formula; system; functional; remark; result
reaction TiBr4* + Al* → TiBr3* + AlBr* on Al-terminated γ-TiAl(110); -; optB88-vdW//rev-vdW-DF2; this method puts whole depositions too far uphill; reaction energy at infinite separation of the adsorbed species -0.52 eV
a-SiCN:H with 21 at.% H (modeled as Si46N32C26H28); reaction Si-C + H2O → Si-OH + H-C of one molecule with one Si-C bond, typical-bond average, N = 3; r2SCAN+rVV10; "this method missed its lab check on reaction energies; the glass is a bond-switching model; this glass's gap and easiest reactions may be those of defects; many such bonds gave no path"; ΔEr with respect to the isolated gas molecule and the empty glass host (exothermic if < 0) -0.80 eV
elementary step acac* + HCOOH* -> Hacac* + HCOO* on the Ru(0001) surface; Hacac: acetylacetone (enol), acac: acetylacetonate; rev-vdW-DF2; not checked against measurements; reaction energy at infinite separation of the adsorbed species -0.49 eV
bare Mo(110); "reaction MoO2Cl2 → MoO2Cl* + Cl* at a full inhibitor layer of hexamethyldisilazane (bound by SiMe3(NHSiMe3) → SiC3H10N* + SiC3H9*; 1.3 per nm²), 1.54 nm² cell"; optB88-vdW//r2SCAN+rVV10; "not checked against measurements; the inhibitors move aside, over an unknown barrier"; E(adsorbed products) − E(separated reactants) -3.67 eV
amorphous SiO2 with 4.1 OH per nm²; "reaction SiMe2(nBu)(NMe2) → SiC8H21N(H)* (in which the surface's O-H bond parts, with what it took from the surface in brackets; SiMe2(nBu)(NMe2) = butyl(dimethylamino)dimethylsilane), 1.45 nm² cell"; ωB97M-V//r2SCAN+rVV10; "not checked against measurements; one patch of a glass that a learned potential made; the slab has a lower form"; E(adsorbed products) − E(separated reactants) -1.50 eV
elementary step RhCl(CO)2* + * → RhCl(CO)* + CO* on Rh(111); -; r2SCAN+rVV10//rev-vdW-DF2; "this method puts whole depositions too far uphill; the slab's lower magnetic state isn't used"; reaction energy at infinite separation of the adsorbed species -0.37 eV
H/Ge(001)-(2×1); "reaction C (second layer) + Ge (top layer) → C (top layer) + Ge (second layer) (direct exchange between the top two layers; the two bonded atoms swap places directly, with no adatom or vacancy to help), A = 2.56 nm² per surface cell"; r2SCAN+rVV10; not checked against measurements; ΔrE -0.92 eV
Cl-terminated Si0.5Ge0.5(100)-(2×1) (one Cl per dimer atom); reaction Cl* + SiHCl3 → H* + SiCl4, A = 1.22 nm² per cell; r2SCAN+rVV10; "not checked against measurements; one random arrangement of the alloy"; "E(adsorbed products) − E(separated reactants) -0.54 eV; reaction energy to the fully separated products, referenced to the separated reactants -0.21 eV; energy required to desorb the gaseous product 0.33 eV"
clean copper (111) surface; "reaction HfCl4 → HfCl3* + Cl* at a full inhibitor layer of pivalic acid (bound by tBuCOOH → C5H9O2* + ½ H2; 3.4 per nm²), A = 1.48 nm² per cell"; optB88-vdW//r2SCAN+rVV10; "not checked against measurements; the inhibitors move aside, over an unknown barrier"; E(adsorbed products) − E(separated reactants) -1.06 eV
otherwise bare Si(001)-(2×1); "reaction BH* → B* + H* (decomposition of an adsorbed fragment; the group's H moves to a surface Si atom that is bonded to its site) bridging neighbouring atoms of two dimers in one row (Si and Si), A = 2.36 nm² per surface cell"; HSE06-D3(BJ)//r2SCAN+rVV10; "not checked against measurements; a state with two lone dangling bonds may have a lower, spin-polarized form; its electronic state is in doubt; the surface rearranged as it relaxed"; ΔrE 0.61 eV
step in which adsorbed N2H4 and adsorbed Cl react to give adsorbed NH2NH and adsorbed HCl on Ir(111); -; r2SCAN+rVV10//rev-vdW-DF2; not checked against measurements; reaction energy at infinite separation of the adsorbed species 0.95 eV